Calculated properties

According to DFT (PBEsol), interfacial H in the Rh(111)/Ti-TiN(111) coincidence interface (Ti-terminated TiN) (1 solute per 1.00 nm², 16:13 surface unit cell match, twist angle 13.9°, TiN strain -0.4% and -0.4%) (remark: not checked against measurements; an idealized interface, with no sites tried inside the TiN) has a minimum segregation energy over all sites, relative to an interstitial site in bulk Rh (negative if bound) of -0.31 eV.